Computed values

Q: What does r2SCAN+rVV10 give for Ba₂Ag₄GeSb₃ (P-4m2, #115)?
A: The permittivity at 633 nm (ε1) is 5.8 and the permittivity at 633 nm (ε2) is 8.6.

Q: What does r2SCAN give for Y₃Mg (P4/mmm, #123)?
A: The magnetic moment is 0.17 μB per atom.

Task: estimate the r2SCAN+rVV10 result for BaGeTe₂ (C2/c, #15).
Answer: energy above hull 141 meV/atom, cohesive energy 3.81 eV/atom, density 5.08 g/cm³ and formation energy with spin-orbit coupling -0.976 eV/atom

Task: estimate the r2SCAN result for HfTiPd₂Cu₂In₂ (P-4m2, #115).
Answer: states at the Fermi level 0.42 per eV per atom

Task: estimate the r2SCAN result for CsRb₂PuF₆ (P2₁/c, #14).
Answer: nearest neighbours (Pu–F) 2.27 Å, nearest neighbours (Rb–F) 2.77 Å and nearest neighbours (Cs–F) 2.86 Å

Q: What does r2SCAN give for Y₂Ni₄Ga₃Si (P-4m2, #115)?
A: The field gradient Vzz (Y) is 2.56 ×10²¹ V/m², the field gradient's asymmetry (Y) is 0.36, the field gradient Vzz (Si) is -2.00 ×10²¹ V/m² and the field gradient's asymmetry (Si) is 0.00.

Task: estimate the r2SCAN result for Sc₂VAuN (P4/mmm, #123).
Answer: nearest neighbours (V–N) 1.96 Å, nearest neighbours (Sc–N) 2.23 Å and nearest neighbours (Sc–Au) 2.96 Å

Task: estimate the r2SCAN+U+rVV10 result for KCuHgCl5 (C2/c).
Answer: volume 26.3 Å³ per atom

Task: estimate the r2SCAN result for BeSnP2 (I-42d).
Answer: hole mass (in the ab plane) 0.34 m_e and hole mass (along c) 0.41 m_e

Task: estimate the r2SCAN+U+rVV10 result for K₃MoCl₆ (P2₁/c, #14).
Answer: formation energy -1.92 eV per atom

Q: What does r2SCAN+U give for MgNi₂O₄ (Pnma, #62)?
A: The nearest neighbours (Ni–O) is 1.89 Å and the nearest neighbours (Mg–O) is 2.14 Å.

Task: estimate the r2SCAN result for K₃Ge(OH)S₃·H₂O (P-1, #2).
Answer: formation energy -1.24 eV per atom

Task: estimate the r2SCAN result for Y₃Cu₂Si₄ (C2/m, #12).
Answer: absorption of a small sphere in water (400 to 700 nm) 16 μm²/μm³ and absorption of a small sphere in water (700 to 1350 nm) 6.3 μm²/μm³

Q: What does r2SCAN give for Hf₃NiPd₃As₄ (Pm, #6)?
A: The plasma frequency is 0.88 eV, the rms Fermi velocity is 2.20 ×10⁵ m/s, the resistivity times mean free path is 157 ×10⁻¹⁶ Ω m², the lowest plasma frequency is 0.57 eV, the highest plasma frequency is 1.15 eV and the resistivity times mean free path along best axis is 90.1 ×10⁻¹⁶ Ω m².

Task: estimate the r2SCAN result for Mg₃PdZn (C2/m, #12).
Answer: resistivity times mean free path along worst axis 12.6 ×10⁻¹⁶ Ω m²

Q: What does r2SCAN give for SrZnGa₃ (I4mm, #107)?
A: The interband ε2 (3 eV) is 22 and the interband ε2 (5 eV) is 5.2.